According to r²SCAN+U, RbCrTiV2O8 (P-1) has a Λ_50 (r2SCAN+U phonon BTE, 300 K) of 12.5 nm and a r2SCAN+U BTE 4ph share of heat-carrying phonon scattering at T = 300 K of 8.2 %.
According to r²SCAN+rVV10, NaCuAl2Te4 (Pmn2_1) has an enthalpy of formation of -0.5 eV per atom.
According to PBEsol, quasi-harmonic to first order, TbB3O6 (C2/c) has an average linear thermal expansion coefficient at 300 K (PBEsol) of 8.6 ×10⁻⁶ K⁻¹, a DFT-PBEsol average linear TEC in the range 300–1000 K of 10.0 ×10⁻⁶ K⁻¹, a mode-averaged Grüneisen parameter at 300 K calculated with the PBEsol functional of 1.19, a PBEsol temperature derivative of pressure at constant volume at 300 K of 2.96 MPa/K, an α_a at 300 K (PBEsol) of 1.9 ×10⁻⁶ K⁻¹ and an axial thermal expansivity in the b direction at 300 K from DFT-PBEsol of 9.6 ×10⁻⁶ K⁻¹.
At the PBEsol level, Nb4V3 (P6/mmm) shows an average volume per atom of 16 Å³/atom.
According to phonons at Γ and the response to a field (r²SCAN+rVV10), In3AsSe6 (P-1) has a low-frequency dielectric constant used as input to AMSET of 16.4 and an effective energy of the polar optical phonons of 20 meV.
At the r2SCAN level, Y4PtGa12 (Im-3m) shows a modulus of rigidity of 62 GPa and a Young's modulus of 150 GPa.
According to r2SCAN, Y5NiSe4 (I4/m) (remark: the magnetic order is undecided) has a net spin moment of 0.1 μB per atom.
At the r2SCAN level, Dy2YPbB (P4/mmm) (remark: 4f levels left out) shows a calculated energy gap of 0.0 eV.
According to r2SCAN, ScHf2Ir2PtSnBiTe (Imm2) has an enthalpy of formation of -0.9 eV per atom.
At the r2SCAN level, Sr4CdSi7 (P-6m2) shows a calculated density of 3.84 g cm⁻³, an energy above the convex hull of competing phases of 31 meV per atom, an E_coh of 3.81 eV per atom and a density of states at the Fermi level of 0.39 per eV per atom.
According to r²SCAN+rVV10, RbInSe2 (I4/mcm) has a net spin moment of 0.0 μB per atom.
At the r²SCAN+D4 level, Ta2O3(SeO3)2 (C2/m) (remark: without LO-TO splitting) shows a highest-frequency Γ mode without LO–TO splitting of 977 cm⁻¹.